r²SCAN gives tetragonal Mn₂MgLiGe₂ in P4mm, No. 99 a largest atomic magnetic moment of 3.54 Bohr magnetons, a J_s of 0.00 T, a magnitude of the spin polarization at the Fermi level of 0.00 % and a FM stabilisation energy against the most favourable competing order of -142 meV per magnetic atom.

r2SCAN+U gives trigonal RhScNiO₅ in P3c1, No. 158 a largest atomic magnetic moment of 1.59 Bohr magnetons, a J_s of 0.00 T and a magnitude of the spin polarization at the Fermi level of 100 %.

r2SCAN+U gives monoclinic CoCuB₂O₅ in C2/c, No. 15 a largest atomic magnetic moment of 2.60 Bohr magnetons, a J_s of 0.00 T and a FM stabilisation energy against the most favourable competing order of -7 meV per magnetic atom.

r2SCAN+rVV10 predicts that orthorhombic Au₂CmBr₅ in Pmmn, No. 59 has a largest atomic magnetic moment of 6.73 Bohr magnetons, a J_s of 0.00 T and a FM stabilisation energy against the most favourable competing order of -4 meV per magnetic atom.

r²SCAN predicts that monoclinic Ga₂Ni₃Ge in C2/m, No. 12 (remark: the magnetic order is undecided) has a largest atomic magnetic moment of 0.23 Bohr magnetons, a J_s of 0.00 T, a magnitude of the spin polarization at the Fermi level of 0.00 % and a FM stabilisation energy against the most favourable competing order of -2 meV per magnetic atom.

r²SCAN predicts that orthorhombic FeMn₂Ge in Cmcm, No. 63 has a largest atomic magnetic moment of 3.18 Bohr magnetons, a J_s of 1.92 T, a magnitude of the spin polarization at the Fermi level of 14 % and a FM stabilisation energy against the most favourable competing order of 18.2 meV per magnetic atom.

r2SCAN+U predicts that tetragonal Ta₁₀Cu₉F₆₀ in I4/m, No. 87 (remark: the magnetic order is undecided) has a largest atomic magnetic moment of 0.83 Bohr magnetons, a J_s of 0.01 T and a FM stabilisation energy against the most favourable competing order of 0.0 meV per magnetic atom.

r2SCAN+U gives monoclinic CsRbTl₂Fe₂Cr₂V₂O₁₈P₂ in P2₁/m, No. 11 a largest atomic magnetic moment of 3.95 Bohr magnetons, a J_s of 0.00 T and a FM stabilisation energy against the most favourable competing order of -35 meV per magnetic atom.